Simulation summary

Compound; Space group; Functional; Result
rhombohedral Na3NpPu3S8 (sodium neptunium plutonium sulfide); R-3m; r2SCAN+rVV10; "density of states effective mass for electrons 5.0 m_0; effective density of states in the conduction band at room temperature 2.8e+20 cm^-3; energy offset of the next same-spin conduction band 0.02 eV; ΔE from CBM to opposite-spin CBM 0.35 eV; valence-band hole effective mass 11 m_0; mdh* 8.5 m_0"
BaYAlS4; P21/m; r2SCAN+rVV10; "density of states effective mass for electrons 0.71 m_0; effective density of states in the conduction band at room temperature 1.5e+19 cm^-3; energy distance from the lowest conduction band to the next 1.01 eV; valence-band hole effective mass 0.92 m_0; mdh* 1.8 m_0; valence band effective density of states Nv at room temperature 6e+19 cm^-3"
trigonal Fr2SeF6; P-3m1; r2SCAN; "density of states effective mass for electrons 2.2 m_0; effective density of states in the conduction band at room temperature 8.1e+19 cm^-3; energy distance from the lowest conduction band to the next 0.53 eV; valence-band hole effective mass 20 m_0; mdh* 24 m_0; valence band effective density of states Nv at room temperature 2.9e+21 cm^-3"
La2CoRuO8; P-1; r2SCAN+U; "density of states effective mass for electrons 1.8 m_0; effective density of states in the conduction band at room temperature 5.9e+19 cm^-3; energy offset of the next same-spin conduction band 0.25 eV; valence-band hole effective mass 3.3 m_0; mdh* 5.1 m_0; valence band effective density of states Nv at room temperature 2.9e+20 cm^-3"
monoclinic C10H6Cu2N4; C2/c; r2SCAN+rVV10; "density of states effective mass for electrons 4.9 m_0; effective density of states in the conduction band at room temperature 2.7e+20 cm^-3; energy distance from the lowest conduction band to the next 0.14 eV; valence-band hole effective mass 4.0 m_0; mdh* 11 m_0; valence band effective density of states Nv at room temperature 9.3e+20 cm^-3"
monoclinic C4H8Br2CuN2O4; C2/c; r2SCAN+rVV10; "density of states effective mass for electrons 10 m_0; effective density of states in the conduction band at room temperature 8e+20 cm^-3; energy offset of the next same-spin conduction band 0.00 eV; valence-band hole effective mass 11 m_0; mdh* 11 m_0; valence band effective density of states Nv at room temperature 8.7e+20 cm^-3"
trigonal Gd2PoS2; P-3m1; r2SCAN+rVV10; "density of states effective mass for electrons 1.4 m_0; effective density of states in the conduction band at room temperature 4.2e+19 cm^-3; energy offset of the next same-spin conduction band 0.21 eV; valence-band hole effective mass 0.87 m_0; mdh* 1.1 m_0; valence band effective density of states Nv at room temperature 2.7e+19 cm^-3"
monoclinic AgMnSe2O8; C2/m; r2SCAN; "density of states effective mass for electrons 4.8 m_0; effective density of states in the conduction band at room temperature 2.6e+20 cm^-3; energy offset of the next same-spin conduction band 1.22 eV; valence-band hole effective mass 2.6 m_0; mdh* 8.0 m_0; valence band effective density of states Nv at room temperature 5.7e+20 cm^-3"
monoclinic C18H14O; P21; r2SCAN+rVV10; "density of states effective mass for electrons 4.6 m_0; effective density of states in the conduction band at room temperature 2.5e+20 cm^-3; energy distance from the lowest conduction band to the next 0.00 eV; valence-band hole effective mass 1.4 m_0; mdh* 3.4 m_0; valence band effective density of states Nv at room temperature 1.6e+20 cm^-3"
triclinic Na3Np2NbN6 (sodium neptunium niobium nitride); P-1; r2SCAN; "density of states effective mass for electrons 6.3 m_0; effective density of states in the conduction band at room temperature 3.9e+20 cm^-3; energy offset of the next same-spin conduction band 0.07 eV; valence-band hole effective mass 26 m_0; mdh* 14 m_0; valence band effective density of states Nv at room temperature 1.3e+21 cm^-3"
tetragonal Ca2LiNSe; P4/mmm; r2SCAN; "density of states effective mass for electrons 0.39 m_0; effective density of states in the conduction band at room temperature 6.2e+18 cm^-3; energy distance from the lowest conduction band to the next 1.06 eV; valence-band hole effective mass 0.74 m_0; mdh* 1.8 m_0; valence band effective density of states Nv at room temperature 6e+19 cm^-3"
monoclinic Ga2SnCl8 (gallium tin chloride); C2/m; r2SCAN+rVV10; "density of states effective mass for electrons 4.0 m_0; effective density of states in the conduction band at room temperature 2e+20 cm^-3; energy distance from the lowest conduction band to the next 0.00 eV; valence-band hole effective mass 3.9 m_0; mdh* 6.6 m_0; valence band effective density of states Nv at room temperature 4.2e+20 cm^-3"
monoclinic Tl2K2Se2S; C2/m; r2SCAN+rVV10; "density of states effective mass for electrons 0.57 m_0; effective density of states in the conduction band at room temperature 1.1e+19 cm^-3; energy distance from the lowest conduction band to the next 1.72 eV; valence-band hole effective mass 0.46 m_0; mdh* 1.8 m_0; valence band effective density of states Nv at room temperature 6.3e+19 cm^-3"
orthorhombic UNaO2Br2; Amm2; r2SCAN+U; "density of states effective mass for electrons 6.2 m_0; effective density of states in the conduction band at room temperature 3.9e+20 cm^-3; energy offset of the next same-spin conduction band 0.19 eV; mdh* 34 m_0; valence band effective density of states Nv at room temperature 5.1e+21 cm^-3; energy separation to the next valence band of the same spin 0.43 eV"
monoclinic K3Na3CrBr8 (potassium sodium chromium bromide); C2/m; r2SCAN+U+rVV10; "density of states effective mass for electrons 4.2 m_0; effective density of states in the conduction band at room temperature 2.1e+20 cm^-3; energy offset of the next same-spin conduction band 2.09 eV; ΔE from CBM to opposite-spin CBM 1.81 eV; valence-band hole effective mass 7.8 m_0; mdh* 4.0 m_0"
tetragonal BiSbOS2; P4/nmm; r2SCAN+rVV10; "density of states effective mass for electrons 1.3 m_0; effective density of states in the conduction band at room temperature 3.8e+19 cm^-3; energy distance from the lowest conduction band to the next 0.00 eV; valence-band hole effective mass 0.065 m_0; mdh* 0.53 m_0; valence band effective density of states Nv at room temperature 9.7e+18 cm^-3"
Cs2KScAt6; Fm-3m; r2SCAN+rVV10; "density of states effective mass for electrons 7.4 m_0; effective density of states in the conduction band at room temperature 5e+20 cm^-3; energy distance from the lowest conduction band to the next 0.00 eV; valence-band hole effective mass 1.3 m_0; mdh* 4.9 m_0; valence band effective density of states Nv at room temperature 2.7e+20 cm^-3"
trigonal PdCs2TeO6; P-3m1; r2SCAN; "density of states effective mass for electrons 11 m_0; effective density of states in the conduction band at room temperature 8.9e+20 cm^-3; energy distance from the lowest conduction band to the next 0.00 eV; valence-band hole effective mass 8.6 m_0; mdh* 8.6 m_0; valence band effective density of states Nv at room temperature 6.4e+20 cm^-3"
Ba2YNbO6; C2/m; r2SCAN; "density of states effective mass for electrons 3.8 m_0; effective density of states in the conduction band at room temperature 1.9e+20 cm^-3; energy distance from the lowest conduction band to the next 0.00 eV; valence-band hole effective mass 2.7 m_0; mdh* 10 m_0; valence band effective density of states Nv at room temperature 8.5e+20 cm^-3"
tetragonal MnBa2Te2F2; P-4m2; r2SCAN+rVV10; "density of states effective mass for electrons 1.0 m_0; effective density of states in the conduction band at room temperature 2.7e+19 cm^-3; energy offset of the next same-spin conduction band 0.14 eV; valence-band hole effective mass 1.7 m_0; mdh* 2.9 m_0; valence band effective density of states Nv at room temperature 1.3e+20 cm^-3"
triclinic C14H18Cl2N2Pd; P-1; r2SCAN+rVV10; "density of states effective mass for electrons 8.3 m_0; effective density of states in the conduction band at room temperature 6e+20 cm^-3; energy distance from the lowest conduction band to the next 0.44 eV; valence-band hole effective mass 36 m_0; mdh* 16 m_0; valence band effective density of states Nv at room temperature 1.5e+21 cm^-3"
cubic NaGdCu6O8 (sodium gadolinium copper oxide); Pm-3; r2SCAN; "density of states effective mass for electrons 2.0 m_0; effective density of states in the conduction band at room temperature 6.9e+19 cm^-3; energy offset of the next same-spin conduction band 0.41 eV; valence-band hole effective mass 2.2 m_0; mdh* 6.0 m_0; valence band effective density of states Nv at room temperature 3.7e+20 cm^-3"
triclinic C5H11Cl3GaN; P-1; r2SCAN+rVV10; "density of states effective mass for electrons 1.2 m_0; effective density of states in the conduction band at room temperature 3.2e+19 cm^-3; energy distance from the lowest conduction band to the next 0.30 eV; valence-band hole effective mass 6.0 m_0; mdh* 9.0 m_0; valence band effective density of states Nv at room temperature 6.7e+20 cm^-3"
AsI; C2/m; r2SCAN+rVV10; "density of states effective mass for electrons 0.45 m_0; effective density of states in the conduction band at room temperature 7.5e+18 cm^-3; energy distance from the lowest conduction band to the next 0.52 eV; valence-band hole effective mass 0.68 m_0; mdh* 0.91 m_0; valence band effective density of states Nv at room temperature 2.2e+19 cm^-3"